Computed values

Within HSEsol, Ca3Ag3As2P [P-62c] (remark: doubtful: it includes the strain energy of another functional's geometry) is found to have an energy relative to the P-62m order of -5.500 meV/atom.